Simulation summary

Calculations on interstitially incorporated Ti in amorphous SiO2 (q = +1, E_F = E_g/2 above the VBM, average of the lowest-energy sites of all cells) with PBEsol on r2SCAN geometries (remark: not checked against measurements; a learned potential made the glass) yield a solution energy (against bulk Ti) of 1.06 eV and a solution energy (against a free Ti atom) of -4.77 eV.
With HSE06 on r2SCAN geometries, we obtain for an O atom (bonded to 3 In and 1 Zn at 2.05 to 2.27 Å) in amorphous In-Ga-Zn oxide (In:Ga:Zn = 1:1:4) (defect-free, quenched sample 6) (remark: such values missed their lab check; a learned potential made the glass) a quadrupole coupling C_Q of ¹⁷O of 2.06 MHz.
With HSE06 on r2SCAN geometries, we obtain for an O atom (bonded to 1 In and 2 Ga; 2.53 Å from the defect) at interstitial H (charge -1; as H on metal; nearest metals Zn at 1.7 Å, Ga at 1.8 Å, In at 2.6 Å, Ga at 3.0 Å and Zn at 3.0 Å) in amorphous In-Ga-Zn oxide (In:Ga:Zn = 2:1:3) (remark: such values missed their lab check; a learned potential made the glass; usually not the lowest form at this charge) a quadrupole coupling C_Q of ¹⁷O of 4.63 MHz.
With ωB97X-D3(BJ), we obtain for the bimolecular gas-phase addition step HF + WO2Cl2 → WO(OH)Cl2F a Hirshfeld charge on the W in the first reactant of 0.78 e, a H-F distance (reacting bond in the second reactant) of 0.93 Å and a H-F Mayer bond order (reacting bond in the second reactant) of 0.97.